Computed values

According to r²SCAN ΔSCF on r²SCAN+rVV10 geometries, a C atom (in C2H6N; bonded to 3 H and N; one of 2 alike) of the adsorbed product of the step Ta(NMe2)5 → Ta(NMe2)4* + NMe2* on TiO2(101) (anatase, clean surface) (coverage 0.86 per nm²) (remark: not checked against measurements; the product may have lower forms) has a core-level C 1s binding-energy shift (relative to C bonded to 3 H and N in gaseous Ta(NMe2)5) of -0.05 eV, an initial-state part of the C 1s shift (relative to C bonded to 3 H and N in gaseous Ta(NMe2)5) of 1.16 eV and a final-state (screening) part of the C 1s shift (relative to C bonded to 3 H and N in gaseous Ta(NMe2)5) of -1.21 eV.

At the r²SCAN ΔSCF on r²SCAN+rVV10 geometries level, a C atom (in C7H12NOZr; bonded to H, 2 C and Zr; one of 5 alike) of the adsorbed product of the step O-Zr(C5H5)(NMe2)2* + H2O → O-Zr(C5H5)(NMe2)(OH)* + HNMe2 (earlier: ZrCp(NMe2)3 binds at O-H and loses NMe2 as HNMe2) on amorphous Ta2O5 bearing 4.7 OH groups per square nanometer (coverage 0.79 per nm²) (remark: not checked against measurements; one small patch, and a learned potential made the glass; the surface is metastable, as it has a lower form; the product may have lower forms) shows a core-level C 1s binding-energy shift (relative to C bonded to H, 2 C and Zr in gaseous ZrCp(NMe2)3) of -0.08 eV, an initial-state part of the C 1s shift (relative to C bonded to H, 2 C and Zr in gaseous ZrCp(NMe2)3) of 0.58 eV and a final-state (screening) part of the C 1s shift (relative to C bonded to H, 2 C and Zr in gaseous ZrCp(NMe2)3) of -0.66 eV.

At the HSE06 ΔSCF on r²SCAN+rVV10 geometries level, a C atom (bonded to 3 H and C; one of 2 alike) of intact adsorbed iPrOH on bare GaAs(110) (coverage 0.74 per nm²) (remark: not checked against measurements) shows a core-level C 1s binding-energy shift (relative to C bonded to 3 H and C in gaseous iPrOH, a mean over 2 such atoms) of -0.42 eV.

According to HSE06 ΔSCF on r²SCAN+rVV10 geometries, a C atom (bonded to H and 2 C, and to Zn of the surface) of intact adsorbed Pt(MeCp)Me3 on amorphous InGaZnO4 bearing 6.9 OH groups per square nanometer (coverage 0.86 per nm²) (remark: not checked against measurements; one small patch, and a learned potential made the glass; the surface is metastable, as it has a lower form; partly dissociated, with a bond stretched by over 18%; a bond of the surface opens) has a core-level C 1s binding-energy shift (relative to C bonded to H, 2 C and Pt in gaseous Pt(MeCp)Me3, 1.41, 1.43 and 2.33 Å from its heavy neighbours) of -1.45 eV.

According to all-electron r²SCAN ΔSCF on r²SCAN+rVV10 geometries, a C atom (bonded to 2 H, C and S) of gaseous butanethiol (BuSH) (isolated molecule) has a core-level C 1s binding-energy shift (relative to C bonded to 4 H in gaseous CH4) of 0.43 eV.

At the PBEsol ΔSCF on r²SCAN+rVV10 geometries level, a C atom (in C4H10AlO; bonded to H, O and 2 C) of reacted AlMe2(OiPr) (split into C4H10AlClO (with Cl from the slab, with no bond to the surface) and CH3 (on Ge)) on dimerized (100) surface of Si0.5Ge0.5 with (2×1) periodicity and one chlorine atom adsorbed on each dimer atom (coverage 0.82 per nm²) (remark: not checked against measurements; one random arrangement of the alloy; other products may be lower) shows a core-level C 1s binding-energy shift (relative to C bonded to H, O and 2 C in gaseous AlMe2(OiPr)) of -0.72 eV.

At the PBEsol ΔSCF on r²SCAN+rVV10 geometries level, a C atom (bonded to 3 H and N, and to Ru of the surface; one of 2 alike) of intact adsorbed Ta(NMe2)5 on pristine Ru(0001) (coverage 0.99 per nm²) (remark: not checked against measurements; at best metastable, as a reacted form is lower) shows a core-level C 1s binding-energy shift (relative to C bonded to 3 H and N in gaseous Ta(NMe2)5, after adding the adsorbate-free surface's work function) of -0.37 eV.

According to r²SCAN ΔSCF on r²SCAN+rVV10 geometries, a C atom (bonded to H, O and 2 C) of intact adsorbed AlMe2(OiPr) on pristine W(110) (coverage 0.88 per nm²) (remark: not checked against measurements; at best metastable, as a reacted form is lower) has a core-level C 1s binding-energy shift (relative to C bonded to H, O and 2 C in gaseous AlMe2(OiPr), after adding the adsorbate-free surface's work function) of -0.74 eV, an initial-state part of the C 1s shift (relative to C bonded to H, O and 2 C in gaseous AlMe2(OiPr), after adding the adsorbate-free surface's work function) of 1.62 eV and a final-state (screening) part of the C 1s shift (relative to C bonded to H, O and 2 C in gaseous AlMe2(OiPr), after adding the adsorbate-free surface's work function) of -2.36 eV.

According to PBEsol ΔSCF on r²SCAN+rVV10 geometries, a C atom (in C3H9NOZr; bonded to 3 H and C) of the adsorbed product of the step (O)2Zr(NEtMe)2* + H2O → (O)2Zr(NEtMe)(OH)* + HNEtMe (earlier: Zr(NEtMe)4 binds at O-H and loses NEtMe as HNEtMe, then the grafted group loses NEtMe as HNEtMe to another O-H) on hydroxylated monoclinic ZrO2(-111) surface (4.5 bridging OH/nm²) (coverage 0.75 per nm²) (remark: not checked against measurements; the product may have lower forms) has a core-level C 1s binding-energy shift (relative to C bonded to 3 H and C in gaseous Zr(NEtMe)4) of -0.60 eV.

At the HSE06 ΔSCF on r²SCAN+rVV10 geometries level, a C atom (in C2H5; bonded to 2 H and C, and to Si of the surface) of reacted C2H6 (split into C2H5 (on Si) and H (on N)) on clean (0001) surface of β-Si3N4 (coverage 0.67 per nm²) (remark: not checked against measurements; the surface is metastable, as it has a lower form; other products may be lower) shows a core-level C 1s binding-energy shift (relative to C bonded to 3 H and C in gaseous C2H6) of -1.59 eV.

At the HSE06 ΔSCF on r²SCAN+rVV10 geometries level, a C atom (in C5H7CuO2; bonded to O and 2 C; one of 2 alike) of the adsorbed product of the step O-H* + Cu(acac)2 → O-Cu(acac)* + Hacac on hydroxylated α-cristobalite SiO2(101) (single silanols, 4.9 OH/nm²) (coverage 0.61 per nm²) (remark: not checked against measurements; the product may have lower forms) shows a core-level C 1s binding-energy shift (relative to C bonded to 4 H in gaseous CH4) of 2.32 eV.

According to RPBE ΔSCF on r²SCAN+rVV10 geometries, a C atom (in C5H5Co; bonded to H, 2 C and Co; one of 5 alike) of the adsorbed product of the step Co(C5H5)(CO)* → Co(C5H5)* + CO* (earlier: CoCp(CO)2 dissociates at its bond to CO) on pristine Al(111) (coverage 0.91 per nm²) (remark: not checked against measurements; the product may have lower forms) has a core-level C 1s binding-energy shift (relative to C bonded to H, 2 C and Co in gaseous CoCp(CO)2, after adding the adsorbate-free surface's work function) of -2.32 eV.

At the r²SCAN ΔSCF on r²SCAN+rVV10 geometries level, a C atom (bonded to 3 H and Si; one of 3 alike) of intact adsorbed SiMe3Cl on bare α-Al2O3(1-102) (coverage 0.82 per nm²) (remark: not checked against measurements; at best metastable, as a reacted form is lower) shows a core-level C 1s binding-energy shift (relative to C bonded to 3 H and Si in gaseous SiMe3Cl) of -0.35 eV, an initial-state part of the C 1s shift (relative to C bonded to 3 H and Si in gaseous SiMe3Cl) of 0.64 eV and a final-state (screening) part of the C 1s shift (relative to C bonded to 3 H and Si in gaseous SiMe3Cl) of -0.99 eV.

According to all-electron r²SCAN ΔSCF on r²SCAN+rVV10 geometries, a C atom (bonded to 3 H and As; one of 3 alike) of gaseous trimethylarsine (AsMe3) (isolated molecule) (remark: its lab check passed, but lacked some of these elements) has a core-level C 1s binding-energy shift (relative to C bonded to 4 H in gaseous CH4) of -0.77 eV.

According to r²SCAN ΔSCF on r²SCAN+rVV10 geometries, a C atom (in C10H14CuO4; bonded to H, 2 C and Cu) of the adsorbed product of the step Cu(acac)2 → Cu(acac)* + acac* on pristine Cu(111) (coverage 1.14 per nm²) (remark: not checked against measurements; the product may have lower forms) has a core-level C 1s binding-energy shift (relative to C bonded to 4 H in gaseous CH4, after adding the adsorbate-free surface's work function) of -1.84 eV, an initial-state part of the C 1s shift (relative to C bonded to 4 H in gaseous CH4, after adding the adsorbate-free surface's work function) of 1.67 eV and a final-state (screening) part of the C 1s shift (relative to C bonded to 4 H in gaseous CH4, after adding the adsorbate-free surface's work function) of -3.51 eV.

At the PBEsol ΔSCF on r²SCAN+rVV10 geometries level, a C atom (in C2H6N; bonded to 2 H and N, and to N of the surface) of reacted Sn(NMe2)4 (split into C4H12N2Sn (on Al and N), C2H6N (on Al and N) and C2H6N (on Al)) on bare, unpassivated (10-10) AlN (coverage 0.59 per nm²) (remark: not checked against measurements; other products may be lower) shows a core-level C 1s binding-energy shift (relative to C bonded to 3 H and N in gaseous Sn(NMe2)4) of 0.72 eV.

At the r²SCAN ΔSCF level, the P_C-Ga_Si complex in 4H-SiC (4H polytype, charge 0, on the C site with 4 Si at 1.89 Å and the Si site with 4 C at 1.89 to 1.90 Å, atom: C with 3 Si at 1.84 to 1.85 Å and 1 Ga at 1.97 Å, 2.0 Å from the defect) (remark: such values missed their lab check) shows a core-level C 1s binding-energy shift (relative to the same site in the perfect crystal) of -0.50 eV, a core-level C 1s binding-energy shift (relative to the mean over C's sites in the perfect crystal) of -0.47 eV, an initial-state part of the C 1s shift (relative to the same site in the perfect crystal) of -0.41 eV and a final-state (screening) part of the C 1s shift (relative to the same site in the perfect crystal) of -0.09 eV.

At the r²SCAN ΔSCF on r²SCAN+rVV10 geometries level, a C atom (bonded to 3 H and Al; C-Al 1.99 Å) of intact adsorbed AlMe3 on clean (-111) face of HfO2 in the monoclinic phase (coverage 0.76 per nm²) (remark: not checked against measurements) shows a core-level C 1s binding-energy shift (relative to C bonded to 3 H and Al in gaseous AlMe3) of -1.18 eV, an initial-state part of the C 1s shift (relative to C bonded to 3 H and Al in gaseous AlMe3) of 0.08 eV and a final-state (screening) part of the C 1s shift (relative to C bonded to 3 H and Al in gaseous AlMe3) of -1.26 eV.

At the RPBE ΔSCF on r²SCAN+rVV10 geometries level, a C atom (bonded to N and 2 C, and to Rh of the surface; one of 2 alike) of intact adsorbed benzotriazole on pristine Rh(111) (coverage 1.01 per nm²) (remark: not checked against measurements) shows a core-level C 1s binding-energy shift (relative to C bonded to N and 2 C in gaseous benzotriazole, a mean over 2 such atoms, after adding the adsorbate-free surface's work function) of -1.05 eV.

At the r²SCAN ΔSCF on r²SCAN+rVV10 geometries level, a C atom (in CH3; bonded to 3 H, and to 2 Mo of the surface) of reacted Hf(MeCp)2Me(OMe) (split into C13H17HfO (on Mo and O) and CH3 (on Mo)) on O(2×1)/Mo(110) with threefold-hollow adsorption at θ_O = 0.5 (coverage 0.55 per nm²) (remark: not checked against measurements; other products may be lower) shows a core-level C 1s binding-energy shift (relative to C bonded to 3 H and Hf in gaseous Hf(MeCp)2Me(OMe), after adding the adsorbate-free surface's work function) of 0.40 eV, an initial-state part of the C 1s shift (relative to C bonded to 3 H and Hf in gaseous Hf(MeCp)2Me(OMe), after adding the adsorbate-free surface's work function) of 2.78 eV and a final-state (screening) part of the C 1s shift (relative to C bonded to 3 H and Hf in gaseous Hf(MeCp)2Me(OMe), after adding the adsorbate-free surface's work function) of -2.38 eV.

At the HSE06 ΔSCF on r²SCAN+rVV10 geometries level, a C atom (bonded to 2 O and C, and to O of the surface) of intact adsorbed acetic acid on hydroxylated hexagonal La2O3(0001) (10.0 OH/nm²) (coverage 0.83 per nm²) (remark: not checked against measurements; one of several forms of this termination; the surface is metastable, as it has a lower form; at best metastable, as a reacted form is lower; a bond of the surface opens; a little less sure, as it converged slowly) shows a core-level C 1s binding-energy shift (relative to C bonded to 2 O and C in gaseous AcOH) of -2.69 eV.

At the RPBE ΔSCF on r²SCAN+rVV10 geometries level, a C atom (in C7H9; bonded to 3 H and C) of the adsorbed product of the step Ru(EtCp)2 → Ru(EtCp)* + EtCp* on pristine Ir(111) (coverage 0.98 per nm²) (remark: not checked against measurements; the product may have lower forms) shows a core-level C 1s binding-energy shift (relative to C bonded to 3 H and C in gaseous Ru(EtCp)2, after adding the adsorbate-free surface's work function) of -0.44 eV.

According to r²SCAN ΔSCF on r²SCAN+rVV10 geometries, a C atom (bonded to 2 H, C and S) of intact adsorbed EtSH on bare, unpassivated (111) Cu2O (coverage 0.81 per nm²) (remark: not checked against measurements; another termination may be more stable; the surface is metastable, as it has a lower form; less sure, as electrons probably drifted into a level that the hole pulls down) has a core-level C 1s binding-energy shift (relative to C bonded to 2 H, C and S in gaseous EtSH) of -0.67 eV and a final-state (screening) part of the C 1s shift (relative to C bonded to 2 H, C and S in gaseous EtSH) of -1.96 eV.

According to r²SCAN ΔSCF on r²SCAN+rVV10 geometries, a C atom (in C5HF6O2; bonded to H and 2 C) of reacted hexafluoroacetylacetone (enol) (split into C5HF6O2 (on Zn) and H (on O)) on ZnO(10-10) (wurtzite), hydroxylated, with 3.0 terminal OH/nm², 3.0 bridging OH/nm² and 3.0 H2O/nm² (coverage 0.75 per nm²) (remark: not checked against measurements; other products may be lower) has a core-level C 1s binding-energy shift (relative to C bonded to H and 2 C in gaseous Hhfac) of -2.20 eV, an initial-state part of the C 1s shift (relative to C bonded to H and 2 C in gaseous Hhfac) of -0.94 eV and a final-state (screening) part of the C 1s shift (relative to C bonded to H and 2 C in gaseous Hhfac) of -1.26 eV.